First-principles data

crystal  case  functional  remark  segregation energy from the film's middle (negative if favorable) [eV per Si]
freestanding Hf0.5Zr0.5O2 membrane with (111) faces and 6 cation layers, derived from the monoclinic P21/c polymorph  Hf and Zr in alternate planes, bare, doped with 1 Si for Hf per 49 Å² cell, dopants in the second cation layer  one-shot HSE06 on r2SCAN+rVV10 orbitals and geometries  the same calculation in r2SCAN+rVV10 missed its lab check  -0.632
slab model of the antipolar orthorhombic Pbca HfO2 (001) surface (free-standing, 6 cation layers)  (hkl) on the 10.0 × 5.2 × 5.0 Å cell, no adsorbates, 1 Si replacing Hf per 52 Å² in-plane cell, dopants in the outermost cation plane  r2SCAN+rVV10  this method missed its lab check  -2.612
substrate-free GeO2 film (tetragonal rutile, P42/mnm) with (110) orientation and 6 layers of cations  p(2×1), clean surfaces, 1 Si on Ge sites per 36 Å², dopants in the top cation layer  LDA on r2SCAN+rVV10 geometries  the same calculation in r2SCAN+rVV10 missed its lab check  0.192